Computed values

formula	symmetry	system	functional	result
SnInAgSe4	No. 82	-	r2SCAN	max. Γ phonon freq. (computed cell) 233.5 cm^-1
InAsO4	No. 20	-	r2SCAN+D3(BJ)-ATM	max. Γ phonon freq. (computed cell) 893.4 cm^-1
Cd3MnSe4	No. 111	keeping the MnHg3Se4 lattice	PBEsol	max. Γ phonon freq. (computed cell) 223.4 cm^-1; max. atomic spin moment ms 4.219 μ_B
Li2K2STe	No. 99	-	PBEsol	max. Γ phonon freq. (computed cell) 402.0 cm^-1
zincblende BiGa	-	-	PET-MAD-S 1.6 (machine-learned potential)	max. Γ phonon freq. (computed cell) 187.6 cm^-1
Cs4PI	No. 12	-	PET-OMat-S (machine-learned potential)	max. Γ phonon freq. (computed cell) 160.3 cm^-1
L12 SnPt3	Pm-3m	-	PBEsol	max. Γ phonon freq. (computed cell) 181.3 cm^-1; Poisson's ratio (Voigt–Reuss–Hill average) 0.367; polycrystalline P-wave velocity 4.204 km/s; polycrystalline transverse sound velocity 1.927 km/s; θD from elastic constants 256.1 K
La2TeSeCl2	No. 25	-	SevenNet-0+D3(BJ) (machine-learned potential)	max. Γ phonon freq. (computed cell) 198.1 cm^-1
GaCoSc2	No. 123	-	PET-OMat-S (machine-learned potential)	max. Γ phonon freq. (computed cell) 275.5 cm^-1
Pb6SiO8	F-43m	-	PBEsol	max. Γ phonon freq. (computed cell) 813.3 cm^-1; Poisson's ratio (Voigt–Reuss–Hill average) 0.252; polycrystalline P-wave velocity 2.859 km/s; polycrystalline transverse sound velocity 1.646 km/s; θD from elastic constants 201.3 K
Cs2AlVTe4	C2	-	r2SCAN	max. Γ phonon freq. (computed cell) 325.2 cm^-1; max. atomic spin moment ms 2.036 μ_B; ΔE_mix vs. C2/c CsVTe2 and C2/c CsAlTe2 1.664 meV/atom
VCa2O3	No. 71	-1.6% uniaxial strain parallel to [010]	r2SCAN	max. Γ phonon freq. (computed cell) 520.3 cm^-1; max. atomic spin moment ms 2.332 μ_B; strain energy 2.812 meV/atom; uniaxial normal stress (compression negative) -4.732 GPa
CdTe	No. 8	-	bond-order (force field)	max. Γ phonon freq. (computed cell) 184.6 cm^-1
PbZnBr4	No. 10	-	rVV10	max. Γ phonon freq. (computed cell) 155.0 cm^-1
RbBr2	No. 12	-	PET-OMat-S+D3(BJ) (machine-learned potential)	max. Γ phonon freq. (computed cell) 213.6 cm^-1
AgKCsSb	No. 40	-	Hartree-Fock	max. Γ phonon freq. (computed cell) 161.1 cm^-1; ΔE_mix vs. Cmcm K2AgSb and Cmcm Cs2AgSb 24.13 meV/atom
SiSe2	No. 164	-	rVV10	max. Γ phonon freq. (computed cell) 435.7 cm^-1
MgSbSeSI	C2/m	-	r2SCAN	max. Γ phonon freq. (computed cell) 287.5 cm^-1; ΔE_mix vs. C2/m MgSbSe2I and C2/m MgSbS2I 2.354 meV/atom
InLuRbFrI6	No. 216	-	PET-MAD-S 1.6 (machine-learned potential)	max. Γ phonon freq. (computed cell) 126.6 cm^-1
ordered In0.5Ga0.5Te	No. 8	-	PET-OMat-S (machine-learned potential)	max. Γ phonon freq. (computed cell) 217.0 cm^-1
Zr2FeLiO6	No. 146	-	rigid-ion Morse (force field)	max. Γ phonon freq. (computed cell) 824.6 cm^-1
TiZr2Se3H3I3	No. 8	-	HSE06+D3	max. Γ phonon freq. (computed cell) 1156 cm^-1; ΔE_mix vs. R3m ZrSeHI and R3m TiSeHI 10.90 meV/atom
Ru2ZrGe	No. 225	-	r2SCAN	max. Γ phonon freq. (computed cell) 256.4 cm^-1
Li2RbCsBr2Cl2	No. 38	-	PET-OMat-S (machine-learned potential)	max. Γ phonon freq. (computed cell) 332.2 cm^-1